Relaxed structures from a DFT study of an O vacancy near the interface of Hf0.5Zr0.5O2/SiO2 on Si(001)

They can include metastable forms and reference structures, such as a clean host or a free molecule. Learned potentials proposed many of the starting structures, and made any amorphous part.

A periodic cell (H4Hf17O129Si122Zr16, charge -1, net moment 1 μB), relaxed in HSE06:
288
Lattice="10.8885 0 0 0 10.8885 0 1.0861 -0.355 38.0228" pbc="T T T"
O 8.415 8.157 0.213
Si 9.577 9.367 0.297
Si 0.679 0.776 0.396
Si 4.633 4.37 0.352
Si 2.027 7.054 0.412
Si 7.285 7.035 0.507
Si 4.104 9.413 0.473
Si 7.539 1.784 0.62
Si 9.216 3.538 0.659
Si 2.777 0.138 1.539
Si 0.269 8.165 1.579
Si 5.698 2.761 1.699
Si 3.034 5.415 1.721
Si 8.487 -0.01 1.762
Si 0.138 2.594 1.801
Si 8.339 5.386 1.797
Si 5.655 8.192 1.755
Si 4.251 1.356 2.958
Si 1.557 4.054 3.005
Si 9.817 6.781 3.004
Si 1.572 9.566 2.996
Si 4.338 6.796 3.124
Si 7.027 9.562 3.082
Si 9.745 1.307 3.244
Si 6.955 4.113 3.177
Si 5.616 0.021 4.388
Si 2.938 2.718 4.372
Si 0.237 5.43 4.4
Si 8.418 8.148 4.375
Si 2.919 8.194 4.389
Si 8.336 2.709 4.49
Si 5.644 5.466 4.534
Si 0.253 10.831 4.492
Si 6.962 1.349 5.799
Si 1.609 1.359 5.79
Si 4.254 4.069 5.798
Si 9.75 4.085 5.787
Si 1.571 6.812 5.755
Si 7.065 6.827 5.809
Si 4.288 9.537 5.776
Si 9.745 9.484 5.799
Si 8.365 -0.015 7.112
Si 0.224 2.717 7.138
Si 5.626 2.719 7.149
Si 2.915 5.462 7.128
Si 5.67 8.184 7.141
Si 2.949 0.007 7.167
Si 8.4 5.441 7.168
Si 0.211 8.13 7.151
Si 9.719 1.35 8.475
Si 4.307 1.37 8.536
Si 1.568 4.108 8.494
Si 7.002 4.07 8.497
Si 4.298 6.799 8.489
Si 9.748 6.799 8.542
Si 1.57 9.507 8.493
Si 7.033 9.539 8.509
Si 11.058 -0.037 9.823
Si 2.953 2.778 9.847
Si 5.696 0.017 9.872
Si 8.351 2.696 9.852
Si 5.651 5.436 9.858
Si 11.102 5.434 9.887
Si 2.955 8.169 9.856
Si 8.372 8.17 9.882
Si 1.558 1.367 11.074
Si 9.686 4.074 11.197
Si 1.589 6.813 11.221
Si 6.989 6.807 11.221
Si 4.355 9.527 11.201
Si 7.029 1.351 11.291
Si 4.32 4.099 11.276
Si 9.709 9.53 11.27
Si 2.968 0.078 12.403
Si 11.06 2.643 12.436
Si 2.97 5.51 12.609
Si 8.34 5.454 12.573
Si 5.682 8.172 12.633
Si 11.113 8.167 12.58
Si 8.333 -0.047 12.699
Si 5.679 2.723 12.66
Si 1.532 4.033 13.708
Si 1.671 9.601 13.752
Si 4.28 1.307 13.931
Si 9.783 1.318 13.937
Si 9.731 6.809 13.931
Si 7.014 4.118 14.03
Si 4.258 6.914 14.056
Si 7.006 9.471 14.153
Si 2.625 2.513 15.068
Si 10.933 5.172 15.063
Si 0.563 0.183 15.165
Si 8.724 2.965 15.194
Si 3.285 8.773 15.223
Si 5.099 10.393 15.232
Si 5.859 5.764 15.32
Si 8.244 7.842 15.466
O 1.569 1.39 15.608
O 9.84 4.079 15.677
O 7.066 6.762 15.78
H 0.827 5.794 16.154
O 3.044 3.321 16.418
O 8.172 2.205 16.536
H 5.375 -0.068 16.634
O 11.215 10.259 16.577
O 5.129 5.405 16.736
O 2.507 8.669 16.701
O 8.916 8.102 16.957
Si 1.3 9.376 17.543
O 6.478 3.56 17.936
Si 7.865 2.734 18.029
Si 2.584 3.39 17.962
O 10.043 5.939 18.013
O 1.069 4.001 18.096
Si 5.313 4.657 18.142
Si 9.797 7.529 18.201
O 11.236 8.264 18.23
O 9.224 3.501 18.512
O 2.652 1.916 18.596
O 3.824 4.213 18.64
Si 10.503 4.517 18.655
O 1.974 10.272 18.714
O 7.473 1.527 19.004
O 5.925 5.583 19.324
Si 2.059 0.771 19.547
O 9.029 7.775 19.641
O 11.44 1.26 19.925
O 6.644 10.113 20.013
O 10.718 4.755 20.232
Si 7.522 0.576 20.294
O 9.111 0.267 20.495
Si 6.368 5.225 20.84
O 2.925 0.616 20.897
Si 10.379 1.04 21.096
O 7.817 4.585 21.124
Si 9.206 8.019 21.238
Hf 5.994 8.829 21.34
O 5.278 4.193 21.488
O 6.356 6.7 21.533
O 10.38 8.971 21.62
O 7.062 1.242 21.681
O 3.256 5.791 21.726
Zr 9.722 4.493 21.847
O 10.029 2.43 21.924
O 4.147 8.266 21.939
O 7.861 8.597 22.049
O 9.329 6.617 22.097
O 2.854 3.179 22.218
O 1.556 7.717 22.208
Si 3.889 4.399 22.252
O 11.027 0.301 22.386
Si 3.022 7.217 22.432
O 5.426 10.284 22.63
Hf 3.134 1.072 22.809
O 11.281 4.811 23.195
Zr 0.692 9.253 23.17
O 2.587 9.996 23.32
Zr 7.585 6.665 23.371
Hf 6.58 0.884 23.578
O 4.883 1.951 23.615
O 1.586 1.847 23.767
O 3.84 4.624 23.906
O 6.466 5.048 23.874
Hf 10.433 1.576 23.993
O 8.407 2.008 24.046
O 8.853 4.904 23.98
O 3.347 7.234 24.101
O 5.878 7.639 24.102
Hf 1.844 3.853 24.234
Zr 4.439 9.23 24.182
O 11.469 7.855 24.726
O 10.625 -0.227 24.8
Zr 10.424 6.05 24.792
O 8.722 7.473 24.837
Hf 5.038 5.952 25.047
O 6.237 10.19 24.951
O 3.708 0.348 25.128
Zr 7.505 3.647 25.079
O 11 3.089 25.316
O 1.385 5.505 25.506
O 6.571 1.716 25.573
Zr 4.535 2.218 25.781
O 2.704 3.032 25.955
O 5.582 4.047 25.982
Hf 2.151 7.339 26.079
O 3.701 8.793 26.088
O 6.702 6.292 26.379
O 3.76 6.063 26.575
O 8.619 9.775 26.593
O 9.784 6.02 26.664
Zr 6.822 -0.229 26.827
Hf 8.301 7.601 26.849
O 1.461 0.797 26.921
O 1.268 9.14 26.94
Hf 10.53 10.463 26.851
O 7.983 3.772 26.975
Zr 3.019 10.49 26.982
O 9.936 1.489 27.128
Hf 0.928 2.735 27.23
O 4.711 0.908 27.401
O 6.521 8.822 27.629
Zr 6.497 4.946 27.956
O 1.908 6.901 28.117
O 9.958 7.936 28.11
O 7.272 1.168 28.239
O 10.387 3.944 28.264
O 2.246 3.785 28.396
Hf 8.874 2.53 28.47
O 4.915 3.681 28.51
Zr 3.355 5.49 28.577
O 8.017 6.199 28.607
Hf 9.95 5.88 28.834
O 5.207 6.419 28.919
O 10.61 10.348 28.933
O 2.767 9.731 28.959
Zr 11.703 8.528 29.062
Zr 5.61 1.914 29.283
O 0.909 1.886 29.422
O 7.293 3.484 29.489
Hf 5.78 8.35 29.47
O 5.417 10.486 29.703
O 3.741 1.525 29.954
O 11.076 6.939 30.187
O 9.255 1.89 30.345
Hf 2.349 2.971 30.29
O 2.912 5.091 30.456
O 7.384 8.235 30.463
Hf 3.624 10.383 30.595
Zr 10.88 0.501 30.662
O 9.541 4.687 30.811
O 4.424 8.497 30.97
O 11.761 9.369 30.968
O 5.831 2.541 31.346
Zr 7.915 3.266 31.509
O 1.969 0.863 31.643
O 1.04 3.695 31.723
Si 10.57 4.516 32.036
Si 7.724 8.427 32.029
O 3.482 3.374 32.168
O 7.075 4.953 32.195
Hf 11.17 7.877 32.245
O 2.405 7.215 32.334
O 9.182 7.861 32.27
O 9.883 0.142 32.37
O 7.485 9.971 32.41
Si 4.816 2.605 32.626
Zr 2.506 5.186 32.577
O 7.797 1.716 32.705
O 11.232 5.822 32.699
O 6.519 7.619 32.848
O 3.198 9.848 32.752
O 4.259 1.107 32.945
Si 8.415 0.269 33.029
Hf 4.059 7.967 33.046
Si 2.74 0.486 33.051
O 9.746 3.618 33.139
O 4.748 5.978 33.054
Si 6.391 5.975 33.209
O 5.382 3.29 33.987
O 11.202 8.742 34.009
O 1.895 0.821 34.334
O 2.456 5.254 34.517
O 8.269 0.096 34.645
O 7.194 5.877 34.617
Si 9.975 3.463 34.812
O 3.42 7.663 34.894
O 11.501 2.916 35.113
O 8.774 2.536 35.322
O 9.634 4.939 35.35
O 9.277 7.498 35.287
Si 1.905 1.935 35.533
O 3.464 2.468 35.498
Si 5.079 2.745 35.522
Si 10.762 8.181 35.459
O 6.206 1.558 35.627
Si 8.509 6.106 35.566
Si 2.454 6.509 35.55
Si 7.823 1.261 35.678
O 11.832 7.018 35.798
O 10.812 9.261 36.673
O 5.356 3.725 36.773
O 1.715 1.227 36.928
O 2.883 5.947 37.001
O 7.922 6.073 37.065
O 8.186 0.826 37.169
H 10.716 3.582 37.317
H 5.859 9.593 37.275
O 4.143 7.89 38.011

A periodic cell (H4Hf17O129Si122Zr16, charge -2), relaxed in HSE06:
288
Lattice="10.8885 0 0 0 10.8885 0 1.0861 -0.355 38.0228" pbc="T T T"
O 3.017 8.226 0.011
O 8.385 8.145 0.218
Si 4.88 4.614 0.291
Si 9.545 9.341 0.311
Si 0.672 0.787 0.409
Si 2.03 7 0.453
Si 7.232 7.013 0.486
Si 4.066 9.393 0.496
Si 7.466 1.788 0.663
Si 9.164 3.518 0.678
Si 2.751 0.128 1.566
Si 0.247 8.13 1.586
Si 5.593 2.798 1.664
Si 3.08 5.323 1.687
Si 0.109 2.597 1.813
Si 8.281 5.378 1.786
Si 5.626 8.165 1.758
Si 8.45 10.868 1.764
Si 4.242 1.351 2.963
Si 1.541 4.064 2.997
Si 9.776 6.755 3.003
Si 1.54 9.544 3.001
Si 4.294 6.764 3.111
Si 6.992 9.544 3.082
Si 9.716 1.293 3.243
Si 6.907 4.08 3.157
Si 5.582 0.002 4.391
Si 2.903 2.703 4.365
Si 0.204 5.41 4.398
Si 8.386 8.131 4.375
Si 2.896 8.171 4.388
Si 8.302 2.7 4.482
Si 5.617 5.45 4.523
Si 0.223 10.816 4.493
Si 1.583 1.346 5.788
Si 6.933 1.333 5.794
Si 4.224 4.055 5.79
Si 9.719 4.071 5.787
Si 1.54 6.795 5.751
Si 7.034 6.807 5.808
Si 4.262 9.515 5.779
Si 9.713 9.468 5.798
Si 8.337 -0.028 7.111
Si 5.599 2.706 7.144
Si 11.085 2.702 7.137
Si 2.888 5.447 7.125
Si 11.074 8.116 7.149
Si 5.644 8.164 7.144
Si 2.923 -0.008 7.165
Si 8.371 5.427 7.168
Si 9.693 1.335 8.474
Si 4.282 1.357 8.533
Si 1.543 4.093 8.493
Si 6.975 4.056 8.496
Si 4.271 6.782 8.489
Si 9.721 6.785 8.541
Si 1.544 9.493 8.492
Si 7.007 9.524 8.508
Si 11.033 -0.05 9.823
Si 2.929 2.764 9.846
Si 5.672 0.005 9.872
Si 8.326 2.683 9.851
Si 5.625 5.42 9.858
Si 11.08 5.421 9.887
Si 2.931 8.156 9.855
Si 8.348 8.158 9.882
Si 1.536 1.353 11.074
Si 9.664 4.061 11.196
Si 1.567 6.801 11.222
Si 6.965 6.793 11.22
Si 4.332 9.514 11.201
Si 7.008 1.339 11.291
Si 4.297 4.085 11.277
Si 9.687 9.518 11.27
Si 2.946 0.066 12.405
Si 11.04 2.632 12.436
Si 8.319 5.443 12.572
Si 2.95 5.499 12.61
Si 5.662 8.161 12.633
Si 11.093 8.158 12.582
Si 8.313 -0.057 12.7
Si 5.659 2.712 12.661
Si 1.513 4.021 13.711
Si 1.65 9.59 13.758
Si 4.261 1.294 13.931
Si 9.765 1.308 13.94
Si 9.711 6.798 13.929
Si 6.995 4.107 14.031
Si 4.24 6.902 14.059
Si 6.987 9.46 14.154
Si 2.61 2.503 15.068
Si 10.914 5.162 15.061
Si 0.548 0.177 15.171
Si 8.708 2.958 15.193
Si 3.27 8.763 15.224
Si 5.082 10.382 15.232
Si 5.846 5.757 15.32
Si 8.228 7.832 15.464
O 1.552 1.385 15.62
O 9.822 4.072 15.686
O 7.052 6.753 15.792
H 0.806 5.786 16.154
O 3.041 3.309 16.42
O 8.161 2.201 16.543
H 5.353 -0.081 16.637
O 11.204 10.259 16.591
O 5.119 5.396 16.741
O 2.498 8.665 16.711
O 8.906 8.092 16.959
Si 1.292 9.374 17.549
Si 7.863 2.733 18.033
Si 2.584 3.382 17.962
O 6.478 3.562 17.955
O 10.037 5.934 18.024
O 1.069 3.993 18.101
Si 5.308 4.656 18.147
Si 9.789 7.526 18.201
O 11.227 8.261 18.238
O 9.226 3.493 18.521
O 2.654 1.91 18.603
O 3.821 4.206 18.646
Si 10.503 4.512 18.657
O 1.965 10.265 18.727
O 7.472 1.526 19.011
O 5.918 5.588 19.329
Si 2.06 0.766 19.554
O 9.024 7.776 19.644
O 11.445 1.262 19.937
O 6.65 10.112 20.02
O 10.723 4.751 20.235
Si 7.527 0.576 20.298
O 9.116 0.269 20.498
Si 6.377 5.23 20.841
O 2.928 0.614 20.905
Si 10.382 1.042 21.104
O 7.825 4.588 21.12
Si 9.213 8.021 21.238
Hf 6.003 8.83 21.349
O 5.289 4.197 21.493
O 6.369 6.704 21.534
O 10.392 8.969 21.616
O 7.071 1.242 21.687
O 3.266 5.793 21.729
O 10.035 2.433 21.931
Zr 9.729 4.494 21.85
O 4.153 8.269 21.931
O 9.337 6.619 22.098
O 7.873 8.603 22.057
O 2.867 3.181 22.224
O 1.565 7.717 22.212
Si 3.901 4.402 22.256
O 11.022 0.3 22.395
Si 3.032 7.22 22.433
O 5.428 10.291 22.634
Hf 3.148 1.071 22.817
O 11.291 4.813 23.195
Zr 0.699 9.254 23.173
O 2.592 9.996 23.322
Zr 7.6 6.672 23.376
Hf 6.591 0.886 23.584
O 4.898 1.96 23.617
O 1.595 1.847 23.765
O 3.851 4.632 23.908
O 6.478 5.055 23.871
Hf 10.443 1.576 24.006
O 8.418 2.01 24.049
O 8.865 4.909 23.982
O 3.361 7.241 24.1
O 5.89 7.648 24.098
Hf 1.854 3.854 24.235
Zr 4.448 9.236 24.188
O 11.481 7.859 24.729
O 10.638 -0.229 24.807
Zr 10.437 6.052 24.797
O 8.737 7.479 24.84
Hf 5.053 5.957 25.048
O 6.251 10.194 24.952
O 3.722 0.352 25.119
Zr 7.514 3.652 25.08
O 11.016 3.093 25.319
O 1.401 5.51 25.505
O 6.584 1.721 25.576
Zr 4.549 2.222 25.783
O 2.719 3.034 25.953
O 5.594 4.051 25.978
Hf 2.165 7.343 26.083
O 3.715 8.799 26.091
O 6.72 6.296 26.376
O 3.776 6.071 26.571
O 8.631 9.782 26.598
O 9.803 6.027 26.666
Zr 6.831 -0.223 26.833
O 1.477 0.8 26.918
Hf 8.318 7.608 26.855
O 1.284 9.146 26.941
Hf 10.542 10.464 26.862
O 8.001 3.781 26.968
Zr 3.032 10.494 26.989
O 9.952 1.493 27.125
Hf 0.947 2.739 27.24
O 4.727 0.907 27.394
O 6.53 8.827 27.626
Zr 6.518 4.953 27.963
O 1.932 6.912 28.116
O 9.976 7.947 28.109
O 7.29 1.176 28.237
O 10.404 3.952 28.259
O 2.266 3.795 28.392
Hf 8.893 2.536 28.469
O 4.936 3.691 28.509
Zr 3.378 5.499 28.582
O 8.036 6.211 28.606
Hf 9.97 5.887 28.844
O 5.231 6.429 28.916
O 10.629 10.357 28.937
O 2.786 9.746 28.961
Zr 0.835 8.537 29.069
Zr 5.631 1.922 29.292
O 0.93 1.896 29.415
O 7.319 3.497 29.479
Hf 5.796 8.364 29.476
O 5.438 10.503 29.704
O 3.757 1.536 29.941
O 11.104 6.946 30.18
O 9.279 1.902 30.338
Hf 2.37 2.985 30.292
O 2.929 5.104 30.45
O 7.412 8.267 30.449
Hf 3.644 10.399 30.604
Zr 10.905 0.512 30.671
O 9.573 4.702 30.803
O 4.439 8.513 30.964
O 0.896 9.38 30.969
O 5.854 2.548 31.331
Zr 7.942 3.28 31.51
O 1.989 0.875 31.643
O 1.063 3.706 31.723
Si 10.595 4.53 32.037
Si 7.752 8.448 32.02
O 7.08 4.976 32.13
O 3.51 3.385 32.151
O 9.213 7.882 32.245
O 2.431 7.229 32.341
Hf 11.202 7.895 32.264
O 9.903 0.164 32.369
O 7.513 9.988 32.41
Si 4.843 2.618 32.621
Zr 2.537 5.198 32.589
O 7.816 1.73 32.693
O 11.258 5.837 32.694
O 6.539 7.635 32.82
O 3.218 9.861 32.751
O 4.286 1.112 32.911
Si 8.436 0.288 33.04
O 4.77 5.994 33.032
Si 2.765 0.502 33.056
O 9.763 3.63 33.13
Hf 4.082 7.981 33.063
Si 6.416 5.986 33.173
O 5.415 3.314 33.962
O 11.243 8.796 34
O 1.932 0.844 34.34
O 2.489 5.271 34.513
O 7.254 5.879 34.548
O 8.288 0.12 34.648
Si 10.007 3.474 34.818
O 3.461 7.662 34.901
O 11.537 2.935 35.101
O 9.323 7.521 35.196
O 8.804 2.547 35.312
O 9.678 4.961 35.325
Si 10.789 8.212 35.446
Si 1.952 1.964 35.544
O 3.501 2.509 35.47
Si 5.122 2.807 35.532
Si 8.555 6.136 35.516
O 6.226 1.587 35.6
Si 2.481 6.517 35.567
Si 7.836 1.286 35.691
O 11.86 7.044 35.754
O 5.423 3.802 36.731
O 10.805 9.255 36.681
O 1.767 1.255 36.934
O 2.867 5.937 37.011
O 7.95 6.155 36.984
O 8.186 0.842 37.175
H 10.657 3.53 37.322
H 5.809 9.577 37.291
